Computed values

Formula; Symmetry; System; Theory; Remark; Result
AsP5; -; neutral P-on-As antisite in a sheet, 30-atom cell; LAK; doubtful; valence band maximum below the vacuum level 5.44 eV
tetragonal La2Ir4GeSi3; #115; neutral Ir self-interstitial (Ir_i), supercell size: 30 atoms, reference: pure elements; HSE06; doubtful: it includes the strain energy of another functional's geometry; formation energy E_f 1.99 eV
(100)-oriented orthorhombic Al2BiSbO8 surface; #65; thickness t = 9.6 Å; r²SCAN; -; surface energy per unit area 2.04 J/m2
tetragonal Nb5MoPt2; #115; -; PBEsol; -; "density of electronic states g(E) within roughly 0.4 eV on either side of the Fermi level 1.089 states/eV per atom; alloy formation enthalpy from the Pm-3n parent compounds Mo3Pt and Nb3Pt -0.616 meV atom⁻¹"
(001)-oriented orthorhombic MoRu6Al5 surface; #71; thickness t = 12.7 Å; r2SCAN+D3(BJ); -; density of electronic states g(E) within roughly 0.2 eV on either side of the Fermi level 0.583 states/eV per atom
monoclinic La2Ag3Cu2; #12; -; r2SCAN+rVV10+SOC; -; density of electronic states g(E) within roughly 0.4 eV on either side of the Fermi level 0.595 states/eV per atom
triclinic Sn3Ge3Se2Te4; #1; -; rVV10; -; "unit-cell edge length a 4.328 Å; cell parameter along the b axis 7.513 Å; c 11.94 Å"
Ti2NbB4; Immm; neutral Ti vacancy, 35-atom cell; r²SCAN; -; "avg. 1NN radial relaxation around the defect (+ outward, − inward) 0.009 Å; maximum displacement of a host atom from its unrelaxed position 0.085 Å"
orthorhombic Cd2HgTe3; #36; -; r²SCAN; -; "ρ 6.320 g cm⁻³; mean distance to the closest neighbouring atom 2.840 Å; unit-cell edge length a 13.90 Å; cell parameter along the b axis 8.027 Å; c 7.610 Å; Hg–neighbour distance averaged over the 4 closest atoms 2.849 Å"
cubic PuPt5; #216; Au on the Pt site (Au_Pt) (6-fold site), 1/20 substitution; HSE06; "not the ground state; doubtful: it includes the strain energy of another functional's geometry"; ΔE_sub -1.75 eV
BaPt2As2; I4/mmm; neutral Pt vacancy (4-fold site), 30-atom cell; r2SCAN+SOC; -; density of electronic states g(E) within roughly 0.4 eV on either side of the Fermi level 0.334 states/eV per atom
tetragonal HfIrNi2Ge2; #99; -; optPBE-vdW; -; theoretical bandgap energy 0.00 eV